First-principles data

When the band of the C-H stretch of CH bonded to two C and Hf (5 modes per cell) at the reacting site after the step O-Hf(C5H5)(NMe2)(OH)* + H2O → O-Hf(C5H5)(OH)2* + HNMe2 (earlier: HfCp(NMe2)3 binds at O-H and loses NMe2 as HNMe2, then H2O replaces the grafted group's NMe2 with OH, releasing HNMe2) on α-cristobalite SiO2(101) with 4.9 single silanols per nm² (1.6 nm² cell) is calculated with rev-vdW-DF2 (remark: not checked against measurements; the product may have lower forms), the infrared intensity (per cell, field normal to the surface) is 0.6 km/mol. When the band of the C-C stretch of CH3 bonded to C (mixed with the bend of OH bonded to two Al; twist of CH2 bonded to C and Ru; the higher in wavenumber of 2 such; one mode per cell) at the reacting site after the step Ru(dmbd)(CO)3 → Ru(dmbd)(CO)2* + CO (dmbd = 2,3-dimethylbutadiene) on hydroxyl-covered (0001) face of alpha-Al2O3 with 15.3 bridged OH groups/nm² (simulation cell of 1.4 nm²) is calculated with r²SCAN+rVV10 (remark: not checked against measurements; the product may have lower forms), the infrared intensity (per cell, field normal to the surface) is 1.8 km/mol. We ran GGA-PBEsol on the band of the bend of SiH bonded to two Cl and Ge (the lower in wavenumber of 2 such; one mode per cell) at the reacting site after the step SiHCl3(g) → SiHCl2* + Cl* (at two bonded surface atoms (bare Ge and bare Ge)) on otherwise H-passivated (110) surface of Si (simulation cell of 1.3 nm²) (remark: not checked against measurements; the product may have lower forms; rough, from few k-points) and found that its infrared intensity (per cell, summed over both in-plane directions) is 99 km/mol. When the band of the rock of CH3 bonded to C (mixed with the C-C stretch of CH3 bonded to C; the 2nd highest in wavenumber of 3 such; one mode per cell) at the reacting site before the step Et* + H* → C2H6 (earlier: C2H6 dissociates at a bond to H) on bare Rh(111) (1.0 nm² cell) is calculated with rev-vdW-DF2 (remark: not checked against measurements), the infrared intensity (per cell, field normal to the surface) is 0.9 km/mol. We ran r²SCAN+rVV10 on the band of the rock of CH2 bonded to C and N (mixed with the rock of CH3 bonded to C; the lower in wavenumber of 2 such; 2 modes per cell) at the reacting site before the step O-H* + O-SiH2(NEt2)* → (O)2SiH2* + HNEt2 (earlier: SiH2(NEt2)2 binds at O-H and loses NEt2 as HNEt2) on amorphous InGaZnO4 with 6.9 OH per nm² (1.2 nm² cell) (remark: not checked against measurements; one small patch, and a learned potential made the glass) and found that its infrared intensity (per cell, field normal to the surface) is 4.6 km/mol. We ran r²SCAN+rVV10 on the band of the free S-H stretch of weakly hydrogen-bonded SH2 bonded to Zn (one mode per cell) at the reacting site after the step S-H* + HfCl4 → S-HfCl3* + HCl on one-third dissociated H2S monolayer on zinc-blende ZnS(110) (one molecule per surface Zn, fragments SH and H) (simulation cell of 1.2 nm²) (remark: not checked against measurements; the product may have lower forms) and found that its infrared intensity (per cell, field normal to the surface) is 0.4 km/mol. When the band of the symmetric C-H stretch of CH2 bonded to two C (2 modes per cell) at the reacting site after the step Ru(EtCp)2 → C14H17Ru* + H* (Ru(EtCp)2 dissociates at a C-H bond of an ethyl's CH3) on bare Ir(111) (1.0 nm² cell) is calculated with rev-vdW-DF2 (remark: not checked against measurements; the product may have lower forms), the infrared intensity (per cell, field normal to the surface) is 4.1 km/mol. We ran r²SCAN+rVV10 on the band of the rock of CH3 bonded to S (2 modes per cell) at the reacting site after the step OH* + MeSO3H → O3SMe* + H2O on OH-covered monoclinic HfO2(-111) (2.3 terminal OH nm⁻², 2.3 bridging OH nm⁻²) (simulation cell of 1.3 nm²) (remark: not checked against measurements; the product may have lower forms) and found that its infrared intensity (per cell, field normal to the surface) is 9.1 km/mol. We ran rev-vdW-DF2 on the band of the symmetric N-C stretch of CH3 bonded to N (one mode per cell) at the reacting site after the step SiMe3(NMe2) → SiMe3* + NMe2* on bare hexagonal La2O3(0001) (1.2 nm² cell) (remark: not checked against measurements; the product may have lower forms) and found that its infrared intensity (per cell, field normal to the surface) is 35 km/mol. We ran rev-vdW-DF2 on the band of the Si-O stretch of OH bonded to Si (mixed with the bend of OH bonded to Si; motion of the slab's own bonds; one mode per cell) at the reacting site after the step O-H* + Hf(NMe2)4 → O-Hf(NMe2)3* + HNMe2 on Si0.5Ge0.5(100) with OH bonded to each dimer's Si and H bonded to its Ge, alternating from side to side along the dimer row (simulation cell of 1.2 nm²) (remark: not checked against measurements; one random arrangement of the alloy; the product may have lower forms) and found that its infrared intensity (per cell, field normal to the surface) is 33 km/mol. When the band of the umbrella of CH3 bonded to O (one mode per cell) at the reacting site before the step OMe* → O* + CH3* (earlier: OMe is adsorbed alone) on clean (110) surface of molybdenum (simulation cell of 1.1 nm²) is calculated with r²SCAN+rVV10 (remark: not checked against measurements), the infrared intensity (per cell, field normal to the surface) is 3.9 km/mol. When the band of the antisymmetric Si-C stretch of CH3 bonded to Si (mixed with the rock of CH3 bonded to Si; the lower in wavenumber of 2 such; 2 modes per cell) at the reacting site after the step SiMe3Cl → SiMe3* + Cl* on pristine TiN(100) (simulation cell of 1.2 nm²) is calculated with GGA-PBEsol (remark: not checked against measurements; the product may have lower forms), the infrared intensity (per cell, field normal to the surface) is 0.0 km/mol.